r2SCAN predicts that TiAuGa in #194 has a mean Bader charge (Ti) of 1.34 e, a mean Bader charge (Au) of -1.47 e and a mean Bader charge (Ga) of 0.13 e.
r2SCAN predicts that Re3S4Cl in P21/c has a mean Bader charge (Re) of 1.02 e, a mean Bader charge (S) of -0.62 e and a mean Bader charge (Cl) of -0.56 e.